Computed values

When MoN₄Zn₄ [P1] is calculated with r2SCAN, the calculated E_gap is 0.0 eV.